hexagonal La2RuCo3 (P63/mmc) was studied in DFT-HSE06, where its density of states within about 0.4 eV of the Fermi level equals 0.598 states/eV per atom.
Within DFT-PBEsol, the neutral H vacancy (V_{H}) in PbFCl-type CaHCl (48-atom supercell, elemental reference states) is found to have a formation energy of 1.46 eV.
Within HSE03+SOC, a (110) slab of tetragonal WMoAl2 (P4mm) (6.8 Å thick film) is found to have a calculated band gap of 0.00 eV.
Within DFT-PBEsol, As substituting for Te (next to 4 Pb and 2 Sn) in Pb3SnTe4 (Cmmm) (1 in 16) is found to have a calculated gap between filled and empty levels of 0.000 eV.